fluorite-type strontium difluoride; PW91; computed minimum direct band gap: 6.922 eV
tetragonal lanthanum oxide chloride(100) surface, 4.1 Å thin film; HSE06@PBE (remark: doubtful); computed minimum direct band gap: 7.076 eV